Computed values

Task: estimate the HSE06 result for NiAu2Zn3 in P4/mmm.
Answer: theoretical band gap 0.00 eV

Task: estimate the HISS result for tetragonal Sn2BeMgAs4(100) in I-4 (11.6 Å slab).
Answer: theoretical band gap 1.42 eV

Q: What does HSE06 give for Al4N2PSb in Cm?
A: The theoretical band gap is 0.00 eV.

Q: What does HSE06 give for tetragonal RbIF(101) in I4/mmm (8.1 Å slab)?
A: The theoretical band gap is 2.58 eV.

Q: What does PBEsol give for the (010) surface of BaAgSbSe3 in P21/m (4.2 Å film)?
A: The theoretical band gap is 1.55 eV.

Q: What does BLYP give for rhombohedral NiCo2Fe(11-20) in R3m (6.2 Å slab)?
A: The theoretical band gap is 0.00 eV.

Task: estimate the HSE06 result for orthorhombic MgCu2Au in F222.
Answer: theoretical band gap 0.00 eV

Task: estimate the vdW-DF result for a sheet of Nb2WS5Se in Cm (2 layers).
Answer: theoretical band gap 0.00 eV

Task: estimate the r²SCAN result for Ta3Nb3Ga2N2 in Cm.
Answer: theoretical band gap 0.00 eV

Task: estimate the v2-sregTM result for HfNb2CN2 in I4mm.
Answer: theoretical band gap 0.00 eV

Task: estimate the HSE06 result for the (100) surface of ScPt2Si2 in P4/nmm (9.7 Å film).
Answer: theoretical band gap 0.00 eV

Task: estimate the vdW-DF3-opt1 result for W7Co6 in R-3m.
Answer: theoretical band gap 0.00 eV

Task: estimate the PBEsol result for tetragonal Ni2MnMgN in P4/mmm.
Answer: theoretical band gap 0.00 eV

Q: What does PBEsol+DMFT give for orthorhombic Ag3Ni4Co in Cmmm?
A: The theoretical band gap is 0.00 eV.

Task: estimate the rVV10 result for monoclinic PtSnTiS6 in Cm.
Answer: theoretical band gap 0.69 eV

Q: What does HSE06 give for orthorhombic InLa2Ge(010) in Amm2 (4.6 Å slab)?
A: The theoretical band gap is 0.00 eV.

Q: What does HSE06 give for rhombohedral AlRbSbH(11-20) in R3m (4.4 Å slab)?
A: The theoretical band gap is 2.31 eV.

Q: What does PBEsol give for a thin film exposing the (001) face of germanium ditelluride (GeTe2) (thickness t ≈ 12 Å)?
A: The theoretical band gap is 0.24 eV.

Q: What does r²SCAN give for orthorhombic AgAu5Sc6(010) in Cmmm (21.5 Å slab)?
A: The theoretical band gap is 0.00 eV.

Q: What does r2SCAN+D3(BJ) give for the (100) surface of Be2Y2SiO7 in P-421m (7.3 Å film)?
A: The theoretical band gap is 4.71 eV.

Q: What does HSE12 give for AgPbAsS3 in P21/c?
A: The theoretical band gap is 2.28 eV.

Q: What does MS-PBEl give for orthorhombic PdNiTiSiGe in Imm2?
A: The theoretical band gap is 0.00 eV.

Task: estimate the HSE03 result for the (001) surface of BaCaSn in Pnma (19.1 Å film).
Answer: theoretical band gap 0.55 eV

Task: estimate the HSE06 result for Hf2RuPdBi2 in I-42d.
Answer: theoretical band gap 0.71 eV